Calculated properties

A neutral Ge antisite on the Ir site (site 1 of 3) in Ge3Ir4La2Zn (space group P-4m2, #115) (supercell size: 30 atoms) was studied in optB88-vdW, where its density of states within about 0.4 eV of the Fermi level equals 0.560 states/eV per atom.